Computed values

Within HSE, the As_N–Mn_Ga pair in wurtzite GaN (charge +1, spin 3/2, about Cs symmetry, nucleus: Ga with 4 N at 1.92 to 1.98 Å, 2.88 Å from the atom with the most spin) (remark: the isotropic part lacks core polarization) is found to have a gallium-69 hyperfine parameter along the principal axis of weakest coupling of 16.7 MHz, a ⁶⁹Ga A-tensor eigenvalue of intermediate magnitude of 16.8 MHz and a gallium-69 hyperfine parameter along the principal axis of strongest coupling of 19.7 MHz.